BeTlCl3 (110) (C2/m, no. 12), 6.8 Å thick layer | r2SCAN | ionization potential 7.29 eV
CsHg2GaTe4 (001) (I222, no. 23), 4.7 Å thick layer | r2SCAN | ionization potential 5.39 eV
MgSiO3 post-perovskite (110), 10.3 Å thick layer | PBEsol | ionization potential 6.08 eV
NaH3ZnO3 (P42bc), (100) surface, 10.7 Å film | HSEsol | ionization potential 6.57 eV